DFT results

Formula, Space group, Case, Method, Remark, Highest-frequency Γ mode without LO–TO splitting [cm^-1]
rhombohedral K3AuS2, "R32, No. 155", -, MACE-MPA-0 (machine-learned potential), without LO-TO splitting, 336
HfZrS2Te2, -, "2D sheet, uniaxial strain of +1% in the sheet plane, transverse to the shortest primitive vector", r2SCAN, "doubtful: the k-mesh, or the interpolation on it, may be too coarse; without LO-TO splitting", 299
trigonal AuCuIn2Bi4, "P3m1, No. 156", -, PET-MAD-S 1.6 (machine-learned potential), without LO-TO splitting, 139
C4H8N2Te4, C2/m, -, r²SCAN+D3(BJ), without LO-TO splitting, 3257
tetragonal Ta2CrCu, "P4/mmm, No. 123", -, HSE06, without LO-TO splitting, 290
cubic CsLiLaRuO6, "F-43m, No. 216", -, MACE-MPA-0 (machine-learned potential), without LO-TO splitting, 721
tetragonal Sr2Y2O5, "P4/mmm, No. 123", -, PBEsol, without LO-TO splitting, 710
orthorhombic GeClF3, "Cmc21, No. 36", at a pressure of 4 GPa, HSE06+D3, without LO-TO splitting, 762
rhombohedral HgCd6S3Se4, "R3m, No. 160", -, PET-OMAD-S (machine-learned potential), without LO-TO splitting, 236
SrPtO3, P63/mmc, -, PBEsol, without LO-TO splitting, 619
rhombohedral La2PdZnO6, "R-3, No. 148", -, MACE-MPA-0 (machine-learned potential), without LO-TO splitting, 548
InGa3Al3P7, R3m, -, PET-OMAD-S (machine-learned potential), without LO-TO splitting, 456
monoclinic Nb4Co3Ni3Ti2, "Pm, No. 6", -, PET-OMat-S (machine-learned potential), without LO-TO splitting, 341
TiInF6, R-3m, -, PBEsol, without LO-TO splitting, 604
hexagonal Ta4AuC2As, "P-6m2, No. 187", -, PET-MAD-S 1.6 (machine-learned potential), without LO-TO splitting, 606
trigonal Cr4Zn2CN, "P-3m1, No. 164", -, PET-OMat-S (machine-learned potential), without LO-TO splitting, 673